Computed values

crystal; system; functional; remark; result
amorphous HfO2 with 6.7 F/nm²; ligand transfer F* + AlCl(CH3)2 → Cl* + AlF(CH3)2, which hands Cl to a top Hf atom (originally bonded to 5 F and 1 O), surface unit cell of 1.19 nm²; r2SCAN+rVV10; "this method missed its lab check on barriers; a higher saddle may lie on the way; a lower path may exist; one patch of a glass that a learned potential made; the barrier may be largely the molecule's release from another site; the surface is metastable, as it has a lower form"; "barrier height measured from the adsorbed state 0.70 eV; ETS relative to the separated reactants -1.28 eV; reverse barrier height referenced to the adsorbed products 0.58 eV; max_(i<j) (Ej − Ei) along the reaction path, including desorption 2.00 eV"
monoclinic ZrO2(-111), hydroxylated (4.5 bridging OH per nm²); reaction RuCpEt(CO)2 → Ru(C5H5)Et(CO)* + CO (RuCpEt(CO)2 = dicarbonyl(cyclopentadienyl)(ethyl)ruthenium), 1.33 nm² surface unit cell; r2SCAN+rVV10; this method missed its lab check on barriers; "barrier height measured from the adsorbed state 1.98 eV; apparent activation energy relative to the separated reactants 1.02 eV"
Si(001) surface with a 2×1 surface unit cell and H termination; "reaction GeCl4(g) + H* → GeCl3* + HCl(g) (exchange with a surface group; the two bonds swap partners) at a surface Si atom, surface cell area 2.36 nm²"; rev-vdW-DF2//r2SCAN+rVV10; not checked against measurements; "ΔE‡ (from the adsorbed state) 1.46 eV; TS energy vs. separated reactants 1.14 eV; Eb,rev referenced to the adsorbed products 1.66 eV; ΔE‡_overall, largest rise from any state to a subsequent one, desorption step included 1.46 eV"
otherwise clean Si(001)-2×1, with one Ge atom in the nearest like top site that isn't bonded to the site; "reaction SiH2Cl* → SiH2* + Cl* (decomposition of an adsorbed fragment; the group's Cl moves to a surface Si atom that is three or more bonds from its site, and its Si atom bonds to a surface Si atom that is two bonds from its site) at the two atoms of one dimer (Si-SiH2Cl and Si-Cl), 2.36 nm² cell"; rev-vdW-DF2//r2SCAN+rVV10; "r2SCAN+rVV10 missed its lab check on barriers; the path was followed in a higher electronic state"; "forward activation energy 0.66 eV; reverse activation energy 1.06 eV"
bare Cu2O(111); ligand transfer O* + SOCl2 → O-SOCl* + Cl*, which hands Cl to a top Cu atom (originally bonded to 1 O), 1.24 nm² cell; rev-vdW-DF2//r2SCAN+rVV10; "not checked against measurements; a higher saddle may lie on the way; a lower path may exist; its electronic state is in doubt; the path was followed in a higher electronic state; the saddle covers only a later part of the step; the saddle may be that of another motion"; ETS − EIS 0.33 eV
clean (110) surface of Mo; reaction AlHMe2 → AlMe2* + H* (dissociative adsorption), surface cell area 1.12 nm²; r2SCAN+rVV10; "this method missed its lab check on barriers; a barrierless path may exist"; "ΔE‡ (from the adsorbed state) 0.07 eV; TS energy vs. separated reactants -2.80 eV; reverse activation energy 0.12 eV"
Ge(001)-(2×1) with all other surface sites capped by Cl; reaction AsH3(g) → AsH2* + H* (dissociative adsorption) at the two atoms of one dimer (bare Ge and bare Ge), surface cell area 2.56 nm²; HSE06-D3(BJ)//r2SCAN+rVV10; r2SCAN+rVV10 missed its lab check on barriers; "ΔE‡ (from the adsorbed state) 0.93 eV; TS energy vs. separated reactants -0.50 eV; reverse activation energy 1.55 eV"
single-silanol-terminated (101) surface of α-cristobalite SiO2 with a hydroxyl density of 4.9 nm⁻²; "etch step (*O)2ZrF2 + HCl(g) → (*O)ZrClF2···*OH (HCl adding across the Zr-O back bond; once the site has reacted with 1 HF; Zr in place of the reacting Si atom; the site also has a dative bond to *OH), 1.63 nm² supercell"; HSE06-D3(BJ)//r2SCAN+rVV10; r2SCAN+rVV10 missed its lab check on barriers; "barrier height ΔE‡ above the adsorbed pre-reaction complex 0.20 eV; ETS (relative to separated reactants) -0.18 eV; reverse activation energy 0.35 eV; overall reaction barrier, taken as the greatest climb from any state to one after it 0.20 eV"
otherwise clean silicon(001)-2×1 with one arsenic atom in the nearest like top site not bonded to the site; reaction H* + H* → H2(g) (recombinative desorption) at the two atoms of one dimer (Si-H and Si-H), surface cell area 2.36 nm²; RPBE//r2SCAN+rVV10; r2SCAN+rVV10 missed its lab check on barriers; "forward activation energy 2.43 eV; Eb,rev referenced to the adsorbed products 0.69 eV"
W(110) with a terrace Cl coverage of 0.9 nm⁻²; etch step *WO2Cl + *Cl → WO2Cl2(g) (the W is an adatom, and takes Cl from the terrace), surface unit cell of 1.13 nm²; RPBE//r2SCAN+rVV10; "not checked against measurements; a higher saddle may lie on the way"; "energy barrier referenced to an intermediate 0.99 eV; activation energy of the reverse reaction, measured from an intermediate 0.14 eV; max_(i<j) (Ej − Ei) along the reaction path, including desorption 3.17 eV"
AlN(10-10) with each topmost Al capped by one OH and each topmost N by one H; etch step *Al + *OH + HBr(g) → *Al-Br + H2O(g) (HBr turning OH into H2O), 0.93 nm² supercell; RPBE//r2SCAN+rVV10; "not checked against measurements; a barrierless path may exist; a higher saddle may lie on the way; the saddle covers only a later part of the step; the surface is metastable, as it has a lower form"; "reaction barrier relative to the initial structure of the pathway 0.85 eV; ETS (relative to separated reactants) 0.63 eV"
clean (111) surface of Cu; "reaction F* + H* → HF (ligand's removal by adsorbed hydrogen; following HF → F* + H*), surface cell area 0.88 nm²"; rev-vdW-DF2//r2SCAN+rVV10; not checked against measurements; "forward activation energy 1.05 eV; Eb,rev referenced to the adsorbed products 0.88 eV"